Q: What does MACE-MPA-0 (machine-learned potential) give for GeSn2Si (Cm, No. 8)?
A: The ΔH_f is 0.2 eV atom⁻¹.

Q: What does WC give for KNa2Au3SbP (R3m, No. 160) (remark: doubtful: it includes the strain energy of another functional's geometry)?
A: The ΔH_f is -0.4 eV atom⁻¹.

Task: estimate the r2SCAN meta-GGA result for tetragonal SrWO4.
Answer: ΔH_f -2.9 eV atom⁻¹
When it is measured, the formation enthalpy is -393 kcal/mol (298 K).

Q: What does DFT-LDA give for In2AlGaPAs3 (Cm, No. 8)?
A: The ΔH_f is -0.3 eV atom⁻¹.

Q: What does r2SCAN meta-GGA give for Na4BaSb2 (R-3m, No. 166)?
A: The ΔH_f is -0.8 eV atom⁻¹.

Q: What does RPA@r²SCAN give for VNb (Cmmm)?
A: The ΔH_f is 0.1 eV atom⁻¹.

Q: What does PET-OMAD-S (machine-learned potential) give for Pb5Si7 (P3m1, No. 156) (remark: doubtful: it relaxed to a cell whose proportions differ from the given one's by over 8%)?
A: The ΔH_f is 0.4 eV atom⁻¹.

Q: What does BLYP give for TiMoCu6 (P4/mmm, No. 123) (remark: doubtful: it includes the strain energy of another functional's geometry)?
A: The ΔH_f is 0.2 eV atom⁻¹.